When GaIn₆AsP₂Sb₄ (Cm, monoclinic) is calculated with DFT (r2SCAN), the mean atomic volume is 30.3 A^3/atom.
We ran DFT (PBEsol) on AlAu₂V₈SiB₄ (Imm2, orthorhombic) and found that its density of electronic states g(E) within roughly 0.4 eV on either side of the Fermi level is 0.529 states/eV per atom and its ΔH_mix relative to V₄AuAlB₂ (P6̄m2) and V₄AuSiB₂ (P6̄m2) is -3.162 meV/atom.